PdCo2Si6 (P-3m1), (10-10) slab, 13.1 Å film | r2SCAN meta-GGA | average nearest-neighbor distance ⟨d_NN⟩ 2.281 Å | slab thickness between the outermost nuclei 11.98 Å | shortest interatomic distance d_min 2.204 Å
SnGe3Te4 (Cm), (010) surface, 8.4 Å film | DFT (PBEsol) | average nearest-neighbor distance ⟨d_NN⟩ 2.801 Å | slab thickness between the outermost nuclei 6.628 Å | shortest interatomic distance d_min 2.768 Å
Co2NiSi6 (P-3m1), (11-20) slab, 3.8 Å film | r2SCAN meta-GGA | average nearest-neighbor distance ⟨d_NN⟩ 2.267 Å | slab thickness between the outermost nuclei 2.081 Å | shortest interatomic distance d_min 2.248 Å
CdSb-type zinc monoantimonide, (0 1 0) slab, 3.8 Å film | DFT (PBEsol) | average nearest-neighbor distance ⟨d_NN⟩ 2.542 Å | slab thickness between the outermost nuclei 2.128 Å | shortest interatomic distance d_min 2.493 Å